First-principles data

Formula  Method  Remark  Result
BiAlO3/YAlO3 heterojunction, strained to BiAlO3 (001)  a dielectric-dependent hybrid+SOC  -  VBM of BiAlO3 relative to YAlO3 1.465 eV; calculated energy gap of BiAlO3 2.973 eV; calculated energy gap of YAlO3 7.903 eV
Pt(001)/B-terminated TaB2(0001)  r²SCAN+rVV10  this method failed its lab check  ideal work of separation (W_sep) 4.43 J/m²; work of adhesion (capped at twice the metal surface energy) 4.43 J/m²; Young contact angle θY 39 °